Simulation summary

At the ωB97M-V//ωB97X-D3(BJ) level, the gas-phase dissociative ionization e⁻ + Co(vtms)(CO)2(NO) → Co(CO)2(NO)⁺ + SiMe3(vinyl) + 2 e⁻ (vtms: vinyltrimethylsilane) (remark: not checked against measurements; far from the other functionals; spin-contaminated) shows a thermochemical threshold energy at 0 K of 8.31 eV.
At the CCSD(T)//ωB97X-D3(BJ) level, electron-impact cracking of ZrCl3(O2CH) gas to ZrCl2(O2CH)⁺ + Cl + 2e⁻ (remark: not checked against measurements) shows a thermochemical threshold energy at 0 K of 11.77 eV.
According to CCSD(T)//ωB97X-D3(BJ), the gas-phase dissociative electron attachment e⁻ + SbCl3(NHMe2) → SbCl2(NHMe2)⁻ + Cl (remark: not checked against measurements) has a thermochemical threshold energy at 0 K of 1.57 eV.
At the CCSD(T)//ωB97X-D3(BJ) level, the gas-phase ion-pair formation e⁻ + Ni(MeCp)(OH) → Ni(MeCp)⁺ + OH⁻ + e⁻ (remark: not checked against measurements; a ground state's spin is unsure) shows a thermochemical threshold energy at 0 K of 9.12 eV.
At the PBE0-D3(BJ)//ωB97X-D3(BJ) level, the gas-phase dissociative electron attachment e⁻ + InMe2(iPr-amd) → InMe(iPr-amd)⁻ + CH3 (iPr-amd: N,N'-diisopropylacetamidinato) (remark: not checked against measurements) shows a thermochemical threshold energy at 0 K of 1.54 eV.
According to PBE0-D3(BJ)//ωB97X-D3(BJ), the gas-phase dissociative electron attachment e⁻ + Nb(O)HEt2 → NbHEt2 + O⁻ (remark: not checked against measurements) has a thermochemical threshold energy at 0 K of 6.15 eV.
At the ωB97M-V//ωB97X-D3(BJ) level, dissociative electron attachment to gas-phase MoO2Cl2(THF) yielding Cl⁻ and MoO2Cl(THF) (thf: tetrahydrofuran) (remark: not checked against measurements) shows a thermochemical threshold energy at 0 K of -0.32 eV.
At the r2SCAN-D4//ωB97X-D3(BJ) level, the gas-phase ion-pair formation e⁻ + Mo(CO)5(SMe2) → Mo(CO)5⁻ + Me2S⁺ + e⁻ (remark: not checked against measurements) shows a thermochemical threshold energy at 0 K of 7.62 eV.
At the PBE0-D3(BJ)//ωB97X-D3(BJ) level, the gas-phase ion-pair formation e⁻ + MnCp(CO)(OH2) → MnCp(CO)⁻ + H2O⁺ + e⁻ (remark: not checked against measurements; a ground state's spin is unsure) shows a thermochemical threshold energy at 0 K of 12.04 eV.
At the ωB97M-V//ωB97X-D3(BJ) level, the gas-phase dissociative ionization e⁻ + Sb(OH)(OiPr)2 → Sb(OiPr)2 + OH⁺ + 2 e⁻ (remark: not checked against measurements) shows a thermochemical threshold energy at 0 K of 16.80 eV.
According to r2SCAN-D4//ωB97X-D3(BJ), the gas-phase ion-pair formation e⁻ + PtMe2(PMe3) → PtMe2⁻ + PMe3⁺ + e⁻ (remark: not checked against measurements) has a thermochemical threshold energy at 0 K of 8.46 eV.
According to B2GP-PLYP-D3(BJ)//ωB97X-D3(BJ), the gas-phase dissociative ionization e⁻ + SeMe(OSiMe3) → SeMe⁺ + OSiMe3 + 2 e⁻ (remark: not checked against measurements) has a thermochemical threshold energy at 0 K of 11.65 eV.
According to CCSD(T)//ωB97X-D3(BJ), the gas-phase dissociative ionization e⁻ + InF3(SMe2) → InF2(SMe2)⁺ + F + 2 e⁻ (remark: not checked against measurements) has a thermochemical threshold energy at 0 K of 12.04 eV.
According to PBE0-D3(BJ)//ωB97X-D3(BJ), the gas-phase dissociative ionization e⁻ + GaCl2(hfac) → GaCl(hfac) + Cl⁺ + 2 e⁻ (hfac: hexafluoroacetylacetonato) (remark: not checked against measurements) has a thermochemical threshold energy at 0 K of 17.30 eV.
At the PBE0-D3(BJ)//ωB97X-D3(BJ) level, the gas-phase dissociative ionization e⁻ + SeH(NEt2) → Se(NEt2)⁺ + H + 2 e⁻ (remark: not checked against measurements) shows a thermochemical threshold energy at 0 K of 10.12 eV.
At the B2GP-PLYP-D3(BJ)//ωB97X-D3(BJ) level, gas-phase electron-attachment dissociation of BCl2[N(SiMe3)2] into BCl2 + [N(SiMe3)2]⁻ (hmds: bis(trimethylsilyl)amido) (remark: not checked against measurements) shows a thermochemical threshold energy at 0 K of 3.04 eV.